Computed values

Task: estimate the HSE06 at r²SCAN's lattice result for the complex formed by silicon-site phosphorus and silicon-site carbon in β-trisilicon tetranitride (charge +1, Cs symmetry).
Answer: mean distance from C to 3 N neighbours (for the defect's C) 1.393 Å and bond length P-N (the shortest at the defect) 1.544 Å